DFT results

When a C atom (in a molecule with no bond to the surface; bonded to H and 2 C; one of 5 alike) of intact adsorbed PhSH on amorphous Al2O3 with 7.2 OH per nm² (coverage 0.90 per nm²) is calculated with r2SCAN+rVV10 (remark: one small patch, and a learned potential made the glass; the surface is metastable, as it has a lower form), the d_C-H is 1.08 Å, the d_C-C is 1.39 Å and the vertical distance above the highest heavy atom of the adsorbate-free surface is 0.3 Å.

We ran r2SCAN+rVV10 on a C atom (bonded to 3 H and Si; one of 3 alike) of intact adsorbed SiMe3Cl on p(2×2)-O/Ir(111) (0.25 ML, fcc hollow) (adsorbed at an areal density of 0.98/nm²) (remark: at best metastable, as a reacted form is lower) and found that its d_C-H is 1.09 Å, its d_C-Si is 1.85 Å and its vertical distance above the highest heavy atom of the adsorbate-free surface is 2.8 Å.

We ran r2SCAN+rVV10 on a C atom (in a molecule with no bond to the surface; bonded to 2 H and 2 C; C-C 1.48 to 1.52 Å) of intact adsorbed butanal on am-SiO2 with a surface OH concentration of 4.1 per nm² (adsorbed at an areal density of 0.69/nm²) (remark: one small patch, and a learned potential made the glass; the surface is metastable, as it has a lower form; at best metastable, as a reacted form is lower) and found that its d_C-H is 1.10 Å and its vertical distance above the highest heavy atom of the adsorbate-free surface is -0.8 Å.

When a C atom (bonded to H, 2 C and Ru, and to 3 Ru of the surface) of intact adsorbed Ru(EtCp)2 on uncovered (0001) face of ruthenium (adsorbed at an areal density of 0.99/nm²) is calculated with r2SCAN+rVV10 (remark: at best metastable, as a reacted form is lower), the d_C-H is 1.14 Å, the d_C-C is 1.48 Å, the d_C-Ru is 2.23 Å, the shortest C–Ru bond length to the surface is 2.37 Å, the maximum C–Ru bond distance to the substrate is 2.56 Å and the vertical distance above the highest heavy atom of the adsorbate-free surface is 1.9 Å.

We ran r2SCAN+rVV10 on a C atom (in C5H13AlO; bonded to H, O and 2 C) of reacted AlMe2(OiPr) (inserted into a surface Ge-Si bond) on H/Si0.5Ge0.5(100)-(2×1) with two H per dimer, one on each atom (adsorbed at an areal density of 0.82/nm²) (remark: one random arrangement of the alloy; other products may be lower) and found that its d_C-H is 1.09 Å, its d_C-O is 1.50 Å, its d_C-C is 1.51 Å and its vertical distance above the highest heavy atom of the adsorbate-free surface is 2.7 Å.

We ran r2SCAN+rVV10 on a C atom (in C3H9Si; bonded to 3 H and Si; one of 3 alike) of the adsorbed product of the step O-H* + SiMe3(NMe2) → O-SiMe3* + HNMe2 on O-terminated TiN(111) (1 ML of O on the sites of the next N layer, with H on one third of the O atoms) (adsorbed at an areal density of 1.08/nm²) (remark: an idealized termination; the product may have lower forms) and found that its d_C-H is 1.09 Å, its d_C-Si is 1.86 Å and its vertical distance above the highest heavy atom of the adsorbate-free surface is 2.5 Å.

When a C atom (in C9H24HfN3; bonded to 3 H and C; one of 3 alike) of the adsorbed product of the step O-H* + Hf(NEtMe)4 → O-Hf(NEtMe)3* + HNEtMe on hydroxylated monoclinic HfO2(-111) surface (2.3 terminal OH/nm², 2.3 bridging OH/nm²) (adsorbed at an areal density of 0.76/nm²) is calculated with r2SCAN+rVV10 (remark: the product may have lower forms), the d_C-H is 1.09 Å, the d_C-C is 1.53 Å and the vertical distance above the highest heavy atom of the adsorbate-free surface is 3.6 Å.

When a C atom (bonded to 2 H and 2 C; C-C 1.50 to 1.52 Å) of intact adsorbed Ru(EtCp)2 on clean RuAl(110) slab (adsorbed at an areal density of 1.00/nm²) is calculated with r2SCAN+rVV10 (remark: partly dissociated, with a bond stretched by over 18%; at best metastable, as a reacted form is lower), the d_C-H is 1.10 Å and the vertical distance above the highest heavy atom of the adsorbate-free surface is 3.2 Å.

When a C atom (in C6H10; bonded to 2 H and 2 C; one of 2 alike) of reacted 3-hexyne (inserted into a surface Si-N bond) on non-crystalline Si3N4 functionalized with NH2 at 4.3 groups/nm² and NH at 4.3 groups/nm² (adsorbed at an areal density of 0.86/nm²) is calculated with r2SCAN+rVV10 (remark: one small patch, and a learned potential made the glass; the surface is metastable, as it has a lower form; other products may be lower), the d_C-H is 1.10 Å, the lower end of the C–C bond-length range is 1.51 Å, the maximum C–C bond length is 1.53 Å and the vertical distance above the highest heavy atom of the adsorbate-free surface is 0.8 Å.

When a C atom (in C2H5O2; bonded to 3 H and C) of reacted acetic acid (turned into C2H5O2 (with H from the slab, on Si)) on H-terminated Si(110) (one H per top-layer Si atom) (adsorbed at an areal density of 0.80/nm²) is calculated with r2SCAN+rVV10 (remark: other products may be lower), the d_C-H is 1.09 Å, the d_C-C is 1.51 Å and the vertical distance above the highest heavy atom of the adsorbate-free surface is 3.5 Å.

We ran r2SCAN+rVV10 on a C atom (in C9H24HfN3; bonded to 3 H and C; C-C 1.51 Å; one of 2 alike) of the adsorbed product of the step Hf(NEtMe)4 → Hf(NEtMe)3* + NEtMe* on unpassivated germanium (100) in the p(2×2) tilted-dimer structure (adsorbed at an areal density of 0.78/nm²) (remark: the product may have lower forms) and found that its d_C-H is 1.09 Å and its vertical distance above the highest heavy atom of the adsorbate-free surface is 1.4 Å.

When a C atom (bonded to 3 H and C; one of 3 alike) of gaseous triethoxyarsine (As(OEt)3) (free molecule) is calculated with r2SCAN+rVV10, the d_C-H is 1.09 Å and the d_C-C is 1.51 Å.

We ran r2SCAN+rVV10 on a C atom (in C3H9Si; bonded to 3 H and Si; one of 3 alike) of the adsorbed product of the step O-H* + SiMe3(NMe2) → O-SiMe3* + HNMe2 on hydroxylated MgO(111) substrate with 13.1 × 10¹⁴ bridging OH groups/cm² (adsorbed at an areal density of 1.09/nm²) (remark: the product may have lower forms) and found that its d_C-H is 1.09 Å, its d_C-Si is 1.89 Å and its vertical distance above the highest heavy atom of the adsorbate-free surface is 2.7 Å.

We ran r2SCAN+rVV10 on a C atom (bonded to H, 2 C and Zr; one of 5 alike) of intact adsorbed ZrCp(NMe2)3 on bare amorphous InGaZnO4 (coverage 0.86 per nm²) (remark: one small patch, and a learned potential made the glass; at best metastable, as a reacted form is lower) and found that its d_C-H is 1.08 Å, its d_C-C is 1.41 Å, its d_C-Zr is 2.55 Å and its vertical distance above the highest heavy atom of the adsorbate-free surface is 2.8 Å.

We ran r2SCAN+rVV10 on a C atom (in C3H9Si; bonded to 3 H and Si; one of 3 alike) of the adsorbed product of the step SiMe3(NMe2) → SiMe3* + NMe2* on O(2×1)/Mo(110) with threefold-hollow adsorption at θ_O = 0.5 (adsorbed at an areal density of 0.89/nm²) (remark: the product may have lower forms) and found that its d_C-H is 1.09 Å, its d_C-Si is 1.86 Å and its vertical distance above the highest heavy atom of the adsorbate-free surface is 2.7 Å.

When a C atom (bonded to H and 3 C) of gaseous pentamethylcyclopentadiene (C5Me5H) (free molecule) is calculated with r2SCAN+rVV10, the d_C-H is 1.10 Å, the lower end of the C–C bond-length range is 1.51 Å and the maximum C–C bond length is 1.53 Å.

We ran r2SCAN+rVV10 on a C atom (in C5H7O2; bonded to H and 2 C) of reacted acetylacetone (enol) (split into C5H7O2 (on Ga) and H (on O)) on bare β-Ga2O3(010) (coverage 0.73 per nm²) (remark: the surface is metastable, as it has a lower form; other products may be lower) and found that its d_C-H is 1.08 Å, its d_C-C is 1.39 Å and its vertical distance above the highest heavy atom of the adsorbate-free surface is 3.2 Å.

We ran r2SCAN+rVV10 on a C atom (bonded to 3 H and Si; one of 3 alike) of gaseous (hexafluoroacetylacetonato)(vinyltrimethylsilane)copper (Cu(hfac)(vtms)) (free molecule) and found that its d_C-H is 1.09 Å and its d_C-Si is 1.87 Å.

When a C atom (bonded to 3 H and S) of intact adsorbed MeSH on uncovered (111) face of copper (adsorbed at an areal density of 1.14/nm²) is calculated with r2SCAN+rVV10, the d_C-H is 1.09 Å, the d_C-S is 1.82 Å and the vertical distance above the highest heavy atom of the adsorbate-free surface is 3.2 Å.

When a C atom (bonded to 3 H and C; one of 6 alike) of gaseous 1,4-di-tert-butyl-1,4-diazabutadiene (tBu-dad) (free molecule) is calculated with r2SCAN+rVV10, the d_C-H is 1.09 Å and the d_C-C is 1.53 Å.

When a C atom (bonded to 3 H and C; C-C 1.53 Å; one of 2 alike) of intact adsorbed AlEt3 on (111)-oriented CoSi2 with a bare surface ending in the atomic planes Si, Co, Si (adsorbed at an areal density of 0.91/nm²) is calculated with r2SCAN+rVV10 (remark: at best metastable, as a reacted form is lower), the d_C-H is 1.09 Å and the vertical distance above the highest heavy atom of the adsorbate-free surface is 3.4 Å.